triclinic ZrS2Br2 [P-1, No. 2], free-standing 2D crystal, thickness of 2 layers | rVV10 | electron affinity: 4.74 eV
monoclinic ordered MoSSe0.5Te0.5 [Cm, No. 8], free-standing 2D crystal, thickness of 2 layers | r2SCAN+D3(BJ) (remark: doubtful) | electron affinity: 4.93 eV
(010)-oriented monoclinic Ba2ZnNAs surface [P2_1/m, No. 11], t_film = 4.1 Å | hybrid DFT (HSE06) | electron affinity: 1.25 eV
RbAlS2 [Ama2], (110) surface, 5.2 Å film | DFT (r2SCAN) | electron affinity: 2.12 eV
GdNbO4 [P2/c], (001) surface, 10.6 Å film | DFT (r2SCAN) | electron affinity: 3.43 eV
BaBePH [P3m1], (11-20) surface, 13.9 Å film | vdW-DF3-opt1 | electron affinity: 2.45 eV
(11-20)-oriented trigonal CsLiSnCl6 surface [P312, No. 149], t_film = 6.5 Å | DFT-PBEsol | electron affinity: 4.36 eV
(111)-oriented cubic Mg2RuH6 surface [Fm-3m, No. 225], t_film = 11.4 Å | SCAN | electron affinity: 1.97 eV
GeSiO4 [P-421m], (001) surface, 11.2 Å film | DFT-PBEsol | electron affinity: 5.39 eV
PbSeO4 [P21/c], (001) surface, 3.5 Å film | hybrid DFT (HSE06) | electron affinity: 2.93 eV
rhombohedral CrI3, free-standing 2D crystal, 1 ML | MVS | electron affinity: 5.18 eV
(010)-oriented orthorhombic AgAlS2 surface [Pna2_1, No. 33], t_film = 11.8 Å | hybrid DFT (HSE06) | electron affinity: 3.56 eV
monoclinic MnRhCl6 [C2, No. 5], free-standing 2D crystal, thickness of 2 layers | hybrid DFT (HSE06) | electron affinity: 6.39 eV
(001)-oriented triclinic Ba2PN3 surface [P-1, No. 2], t_film = 12.5 Å | DFT-PBEsol | electron affinity: 1.55 eV
(100)-oriented monoclinic Ba2OHI surface [C2/m, No. 12], t_film = 6.1 Å | DFT (r2SCAN) | electron affinity: 1.66 eV
Rb2PdF6 [Fm-3m], (111) surface, 9.9 Å film | sX-LDA | electron affinity: 4.55 eV
(010)-oriented monoclinic ordered Mg0.5Cd0.5S0.5Se0.5 surface [Cm, No. 8], t_film = 6.3 Å | DFT (LDA) | electron affinity: 3.95 eV
(111)-oriented cubic Cs2ThI6 surface [Fm-3m, No. 225], t_film = 13.7 Å | HSE03 | electron affinity: 2.53 eV
(11-20)-oriented rhombohedral KBiSSe surface [R3m, No. 160], t_film = 8.3 Å | DFT (r2SCAN) | electron affinity: 2.38 eV
(010)-oriented orthorhombic MgCd2SSe2 surface [Cmc2_1, No. 36], t_film = 7.3 Å | TASK | electron affinity: 2.91 eV
(100)-oriented tetragonal ordered Cd0.4Zn0.6Se surface [I-4m2, No. 119], t_film = 8.2 Å | DFT (LDA) | electron affinity: 4.29 eV
Ba2SeTe [P4/mmm], (110) surface, 10.1 Å film | DFT (r2SCAN) | electron affinity: 2.29 eV
(111)-oriented cubic Sc2CrH6 surface [Fm-3m, No. 225], t_film = 3.7 Å | hybrid DFT (HSE06) | electron affinity: 1.97 eV
(100)-oriented tetragonal RbMoPO5Cl surface [P4/nmm, No. 129], t_film = 12.9 Å | hybrid DFT (HSE06) | electron affinity: 4.07 eV